| compound | space group | theory | bulk modulus B [GPa] |
|---|---|---|---|
| Y5GeSe5 | C2/m, #12 | r²SCAN+rVV10 | 67 |